Computed values

hybrid DFT (HSE06) run on SrCaScAgTe4 [P2/m] (remark: doubtful: the cell and its end members may not have kept one structure) finished: energy of mixing from Ca2ScAgTe4 and Sr2ScAgTe4 in the P2/m structure = -16.05 meV/atom